{"formula": "hydroxylated monoclinic HfO2(-111), with 2.3 terminal OH and 2.3 bridging OH per nm²", "case": "S atom (bonded to O and Hf of the surface) of adsorbed atomic S, coverage 0.76 per nm²", "xc": "PBEsol ΔSCF on r2SCAN+rVV10 geometries", "remark": "not checked against measurements; a bond of the surface opens", "core-level S 2p3/2 binding-energy shift (relative to S bonded to 2 H in gaseous H2S) [eV]": -2.64}